a 5-layer stack of MoS2 in AbA BcB CbC BcB AbA stacking (atomic planes listed from the bottom, A/B/C for anions and a/b/c for cations) was studied in rev-vdW-DF2 (remark: not checked against measurements), where its van der Waals gap between the facing atomic planes of layers 1 and 2 from the bottom equals 3.017 Å, its van der Waals gap between the facing atomic planes of layers 2 and 3 from the bottom equals 3.041 Å, its van der Waals gap between the facing atomic planes of layers 3 and 4 from the bottom equals 3.041 Å and its van der Waals gap between the facing atomic planes of layers 4 and 5 from the bottom equals 3.017 Å.
Within optB86b-vdW, a 5-layer stack of WS2 in AbA BaB AcA CaC AcA stacking (sites lettered from the bottom, anions in capitals) (remark: not checked against measurements) is found to have a van der Waals gap between the facing atomic planes of layers 1 and 2 from the bottom of 3.078 Å, a van der Waals gap between the facing atomic planes of layers 2 and 3 from the bottom of 3.068 Å, a van der Waals gap between the facing atomic planes of layers 3 and 4 from the bottom of 3.076 Å and a van der Waals gap between the facing atomic planes of layers 4 and 5 from the bottom of 3.078 Å.